Task: estimate the r2SCAN result for InPtY4 in F-43m.
Answer: heat of formation -0.76 eV atom⁻¹